Q: What does r2SCAN give for Ti at the coincidence-lattice interface between Rh(111) and Si-terminated 3C-SiC(111) (substituting for Rh 1.0 Å from the interface plane, one solute atom per 0.75 nm², matched at 4:3 surface cells, rotated by 30°, SiC strained by 0.7% and 0.7%) (remark: not checked against measurements; an idealized interface, with no sites tried inside the SiC)?
A: The E$_{seg}$ vs. substitutional solute in bulk Rh (E$_{seg}$ < 0: segregation favored) is -0.02 eV.

Task: estimate the HSE06 on r²SCAN geometries result for a Ga atom (bonded to 4 O at 1.84 to 1.86 Å) in amorphous Ga2O3 (defect-free, quenched sample 4) (remark: such values missed their lab check; a learned potential made the glass).
Answer: ⁷¹Ga C_Q 13.6 MHz

Task: estimate the PBE0-D3(BJ)//ωB97X-D3(BJ) result for the gas-phase dissociative electron attachment e⁻ + CF2I → CFI + F⁻ (remark: not checked against measurements).
Answer: thermodynamic threshold (T = 0 K) 1.09 eV

Task: estimate the transition-state theory on rev-vdW-DF2//r²SCAN+rVV10 result for the reaction [C2H3O2]* + Ru(dmpd)2 → dmpd* + [C2H3O2]Ru(dmpd) (Ru(dmpd)2 = bis(2,4-dimethylpentadienyl)ruthenium) at a full inhibitor layer of acetic acid (bound by AcOH + OH* → C2H3O2* + H2O; 3.4 per nm²), less one molecule per cell, on amorphous SiO$_2$ with 4.1 OH/nm² (1.45 nm² cell, gas at 10 Pa) (remark: not checked against measurements; a higher saddle may lie on the way; a lower path may exist; a spectator ligand has slipped on or left its metal; from a constrained structure, not a true saddle; one patch of a glass that a learned potential made; the slab has a lower form; with estimated vibrations).
Answer: common logarithm of the net per-site reaction rate in s⁻¹ at 150 °C, competition from other reactions ignored -42.9, common logarithm of the net per-site reaction rate in s⁻¹ at 250 °C, competition from other reactions ignored -35.0 and common logarithm of the net per-site reaction rate in s⁻¹ at 350 °C, competition from other reactions ignored -29.6

Task: estimate the r²SCAN on r²SCAN+rVV10 geometries result for a surface Hf atom (bonded to 6 O, and to O of the adsorbate; 3.0 Å below the adsorbate-free surface's top heavy atom) beside intact adsorbed BuOH on amorphous HfO$_2$ with 6.7 OH groups/nm² (coverage 0.84 per nm²) (remark: one small patch, and a learned potential made the glass).
Answer: ground-state Bader charge of Hf 2.68 e and final-state Bader charge of Hf, including the core-hole charge 2.83 e

Task: estimate the a collision-limit estimate on r²SCAN-D4//PBE0-D3(BJ) with Lindemann falloff result for the gas-phase reaction TiBr4 → TiBr3 + Br (remark: not checked against measurements).
Answer: decadic logarithm of the maximum rate coefficient in s⁻¹ at 300 °C in 100 Pa of N$_2$ -14.4

Task: estimate the transition-state theory on CCSD(T)//PBE0-D3(BJ) with Lindemann falloff result for the gas-phase reaction Al(C2H5)2(dmap) → Al(CH3N(CH3)CHCH(CH3)O)(C2H5) + C2H6 (dmap: 1-dimethylamino-2-propoxide) (remark: the same calculation in ωB97M-V missed its lab check on main-group rates).
Answer: common logarithm of the gas-phase rate coefficient in s⁻¹ at 300 °C, N$_2$ pressure 100 Pa -10.0

Q: What does RPBE//r²SCAN+rVV10 give for the reaction Si3H8(g) → Si2H5* + SiH3* (dissociative adsorption) at two bonded surface atoms (bare Si and bare Si) on H-covered Si(110) surface, apart from the reacting sites (1.25 nm² cell) (remark: r2SCAN+rVV10 missed its lab check on barriers; a lower path may exist)?
A: The forward reaction barrier from the adsorbed state is 0.47 eV, the energy of the transition state above the separated reactants is 0.71 eV, the reverse barrier height E$_b$,rev is 2.08 eV and the overall activation energy, largest rise from any state to a later one is 0.71 eV.

Q: What does r2SCAN give for polar orthorhombic (Pca21) ZrO2 with Mg on 9.38% of the cation sites and compensating vacancies on 4.69% of the O sites (stress-free, one quasi-random Zr29Mg3O61 cell, uniform polarization reversal through the tetragonal structure) (remark: the same calculation in r2SCAN+rVV10 missed its lab check; a more distorted form of the stress-free polar phase is lower; probably an upper bound; real films switch at far lower fields)?
A: The intrinsic coercive field from the maximum slope of the switching path, forward is 6.7 MV/cm and the backward-switching intrinsic E$_c$, from the steepest gradient of the energy–polarization path is 5.2 MV/cm.

Task: estimate the r2SCAN result for wurtzite GaN with Sr on 4.17% of the cation sites and Sn on 4.17% of the cation sites (stress-free, one quasi-random Ga44Sr2Sn2N48 cell, single domain) (remark: the same calculation in r2SCAN+rVV10 missed its lab check).
Answer: d33 3.1 pm/V, d31 -1.6 pm/V, d15 -3.5 pm/V and d$_{33,f}$ with in-plane substrate clamping, along c 2.22 pm/V

Task: estimate the r2SCAN result for a Ga atom (bonded to 4 O; 3.44 Å from the defect) at interstitial H (charge -1; as a hydroxyl; nearest metals In at 2.3 Å, Ga at 2.5 Å, In at 2.5 Å, Ga at 2.8 Å and Zn at 3.0 Å) in amorphous InGaZnO4 (cooled at 3 K/ps) (remark: such values missed their lab check; a learned potential made the glass; metals trap two of the electrons, and in HSE06 such forms are almost never as stable as charge +1).
Answer: ⁷¹Ga C_Q 20.4 MHz and quadrupolar asymmetry 0.47

Q: What does HSE06 give for a Hf atom (bonded to 7 O at 2.06 to 2.33 Å; 3.3 Å into the amorphous HfO2 from the interface) in a stack of amorphous HfO2 on amorphous SiO2 (remark: one small model of the interface)?
A: The IAO-derived net atomic charge q(Hf) in the ground state is 1.60 e.

Task: estimate the ωB97M-V//ωB97X-D3(BJ) result for the gas-phase dissociation SbMe2(NHMe)⁻ → SbMe(NHMe) + CH3⁻ (remark: not checked against measurements; the ion is at best metastable).
Answer: dissociation energy (T = 0 K) 1.69 eV

Task: estimate the r²SCAN+rVV10 result for the reaction PH3(g) → PH2* + H* (dissociative adsorption; PH2 goes to the Ga atom and H to the As atom) at the two atoms of one dimer (bare Ga and bare As) on adsorbate-free GaAs(001) with the c(4×4)α structure (the dimer is the middle one of its block, 1.28 nm² cell) (remark: this method missed its lab check on barriers).
Answer: forward reaction barrier from the adsorbed state 1.35 eV, energy of the transition state above the separated reactants 0.55 eV and reverse barrier height E$_b$,rev 1.02 eV

Q: What does harmonic transition-state theory on r²SCAN+rVV10//rev-vdW-DF2 give for the reaction CH3C(CH)(CH3)N* → CH3C(CH)CH3* + N* on Si-terminated hexagonal MoSi2(10-11) (remark: the same calculation in rev-vdW-DF2 missed its lab check on barriers)?
A: The log10 of the forward rate constant in s⁻¹ at 200 °C is 3.4, the log10 of the forward rate constant in s⁻¹ at 300 °C is 5.2, the log10 of the forward rate constant in s⁻¹ at 400 °C is 6.5 and the log10 of the reverse rate constant in s⁻¹ at 300 °C, per site at unit coverages is 8.5.

Q: What does r2SCAN give for a Si dangling bond (back-bonded to two Ge and one O) near the HfO$_2$/SiO$_2$/Si$_{0.75}$Ge$_{0.25}$(001) interface with Si$_{0.75}$Ge$_{0.25}$ strained to Si (0.4 Å into the Si0.75Ge0.25 from interface 4, the lower (001) face of Si0.75Ge0.25 against SiO2, total charge 0, reaction: among the atoms of Si-Cl + H2O, a step that breaks Si-Cl and forms Si-O, Hf-Cl and Cl-H) (remark: one path at one site in one model; a more direct path may be much lower; the reactants have a lower arrangement; not checked against measurements)?
A: The forward reaction barrier is 0.33 eV.

Q: What does ωB97M-V//ωB97X-D3(BJ) give for the gas-phase dissociative ionization e⁻ + SiH2Et → SiH2⁺ + C2H5 + 2 e⁻ (remark: not checked against measurements)?
A: The thermodynamic threshold (T = 0 K) is 11.52 eV.

Q: What does ωB97M-V//ωB97X-D3(BJ) give for the gas-phase dissociation IF5⁺ → IF4⁺ + F (remark: not checked against measurements)?
A: The dissociation energy (T = 0 K) is 0.82 eV.

Q: What does r2SCAN give for chlorine on Mo sites in the tetragonal MoSi$_2$(110) / Ti-terminated TiN(111) coincidence interface (one solute atom per 0.71 nm², matched at 4:9 surface cells, rotated by 0.1°, TiN strained by 0.9% and 0.6%) (remark: this method missed its lab check; an idealized interface, with no sites tried inside the TiN; the conductor would break within itself first)?
A: The Rice-Wang change in cleavage work per impurity atom (negative when embrittling), impurity left on the MoSi$_2$ side of the cleaved interface is -3.53 eV and the ΔW$_{sep}$/A, solute on the MoSi$_2$ fracture surface is -0.80 J m⁻².

Task: estimate the optB88-vdW//r²SCAN+rVV10 result for (dimethylamino)dimethyl(octyl)silane adsorbed on bare Cu(111) (1.48 nm² cell) (remark: not checked against measurements; crowded by its periodic images).
Answer: adsorption energy for molecular (undissociated) adsorption, negative if favourable -1.68 eV

Q: What does transition-state theory on optB88-vdW//r²SCAN+rVV10 give for the reaction [C5H7O2]* + Ru(tmm)(CO)3 → [C5H7O2]Ru(tmm)(CO)2* + CO (Ru(tmm)(CO)3 = tricarbonyl(trimethylenemethane)ruthenium) at a full inhibitor layer of acetylacetone (enol) (bound by Hacac → C5H7O2* + ½ H2; 2.7 per nm²) on pristine W(110) (1.48 nm² cell, gas at 10 Pa) (remark: not checked against measurements; a higher saddle may lie on the way; from a constrained structure, not a true saddle; the top may be a constrained point on the way into the layer; with estimated vibrations)?
A: The common logarithm of the net per-site reaction rate in s⁻¹ at 150 °C, competition from other reactions ignored is -28.6, the common logarithm of the net per-site reaction rate in s⁻¹ at 250 °C, competition from other reactions ignored is -23.9 and the common logarithm of the net per-site reaction rate in s⁻¹ at 350 °C, competition from other reactions ignored is -20.7.

Q: What does CCSD(T)//ωB97X-D3(BJ) give for the polar dissociation of an isolated BOBr molecule to BBr⁺ and O⁻ by electron impact (remark: not checked against measurements)?
A: The thermodynamic threshold (T = 0 K) is 16.51 eV.

Task: estimate the rev-vdW-DF2//r²SCAN+rVV10 result for the reaction Mo(PhEt)2 → Mo(PhEt)* + PhEt* (Mo(PhEt)2 = bis(ethylbenzene)molybdenum) at a full inhibitor layer of 3-hexyne (bound by hexyne → C6H9* + ½ H2; 2.8 per nm²), less one molecule per cell, on clean (100)-oriented TiN surface (1.78 nm² cell) (remark: not checked against measurements; a structure isn't fully relaxed; other bonds change too; the inhibitors move aside, over an unknown barrier).
Answer: reaction energy with the products still adsorbed, referenced to the separated reactants -0.58 eV

Task: estimate the HSE06 + one-dimensional multiphonon theory result for a silicon interstitial in 4H-silicon carbide (net spin 0 μB at charge +4 and 1 μB at charge +3, in a metastable form at charge +3) (remark: one charge is never the lowest (negative U); an unsure charge correction; from an extrapolated curve; other routes probably dominate; such values missed their lab check badly, and real capture can be far faster).
Answer: direct non-radiative multiphonon capture cross-section for electrons at 300 K, defect initially in charge state +4 1.7e-18 cm², direct non-radiative multiphonon capture cross-section for electrons at 150 K, defect initially in charge state +4 2.3e-18 cm², direct non-radiative multiphonon capture cross-section for electrons at 450 K, defect initially in charge state +4 2.4e-18 cm², direct multiphonon electron capture coefficient at 300 K for the defect in charge state +4 3.3e-11 cm³/s and local Arrhenius activation energy of the electron-capture cross-section σ$_n$ at about 300 K, trap charge +4 before capture 0.01 eV

Q: What does RPBE//rev-vdW-DF2 give for the CHCO* fragmentation step giving CH* + CO* on an Co(0001) slab (remark: not checked against measurements)?
A: The ΔE of reaction with adsorbates at infinite separation is -0.51 eV.

Task: estimate the B2GP-PLYP-D3(BJ)//ωB97X-D3(BJ) result for the gas-phase dissociative ionization e⁻ + TiCp(NH2) → Ti(NH2) + Cp⁺ + 2 e⁻ (remark: not checked against measurements).
Answer: thermodynamic threshold (T = 0 K) 12.70 eV

Task: estimate the rev-vdW-DF2 with HSE06 band edges result for aluminum-site lanthanum in InAl$_7$N$_8$ [#8] (an ordered alloy, on the 2a site with 4 N neighbours at a mean 1.91 Å, with the pure elements as reservoirs) (remark: not converged with the cell's size; not checked against measurements).
Answer: defect formation enthalpy with the Fermi energy at midgap 2.58 eV and most stable charge state with the Fermi level at midgap 0.00 e

Task: estimate the r²SCAN+rVV10//rev-vdW-DF2 result for the reaction CF* → C* + F* on Mo(110) (remark: the same calculation in rev-vdW-DF2 missed its lab check).
Answer: activation energy from the adsorbed reactant 0.71 eV

Q: What does r2SCAN give for a-In-Zn-O (In:Zn = 2:1) containing an H_i defect (Fermi level at the conduction band minimum, against ½H2) (remark: a learned potential made the glass; not checked against measurements; some of its traps are shallow in r2SCAN, and may ionise in a larger cell)?
A: The SD of E$_{form}$ over sites (charge state -1) is 0.53 eV and the site-to-site standard deviation of the defect formation energy (q = -1, hydride only for q = -1) is 0.38 eV.

Q: What does HSE06 on r²SCAN geometries give for an O atom (bonded to 3 In; to 4 In without the defect; 3.55 Å from the defect) at interstitial H (charge -1; as a hydroxyl; nearest metals In at 2.6 Å, In at 2.7 Å, In at 2.8 Å, In at 2.9 Å and In at 3.1 Å) in amorphous In-Ga oxide (In:Ga = 3:1) (remark: such values missed their lab check; a learned potential made the glass; it may ionize in a larger cell; metals trap two of the electrons, and in HSE06 such forms are almost never as stable as charge +1)?
A: The electric quadrupole coupling constant C_Q of the O-17 nucleus is 4.91 MHz.

Task: estimate the HISS result for an N vacancy near the interface of pseudomorphic Al0.25Ga0.75N on GaN(0001) (6.0 Å into the Al0.25Ga0.75N from interface 1, the Ga face, (0001), of GaN against Al0.25Ga0.75N, at a site bonded to 1 Al + 3 Ga) (remark: one site in one model; the same calculation in HSE06 missed its lab check).
Answer: effective correlation energy U (negative for negative-U behavior), charge state +2 -0.19 eV, effective correlation energy U (negative for negative-U behavior), charge state +1 2.81 eV and effective correlation energy U (negative for negative-U behavior), charge state 0 0.17 eV

Task: estimate the B2GP-PLYP-D3(BJ)//ωB97X-D3(BJ) result for the reaction SiCl$_2$(CO)(g) + e⁻ → SiCl$_2$⁻(g) + CO(g) (remark: not checked against measurements).
Answer: thermodynamic threshold (T = 0 K) -1.10 eV